Calculated properties

1. monoclinic HfO2, Mg_Hf-Ba_Hf: hybrid DFT (HSE06) (remark: shallow levels aren't counted) lowest charge at which the defect is stable -4 e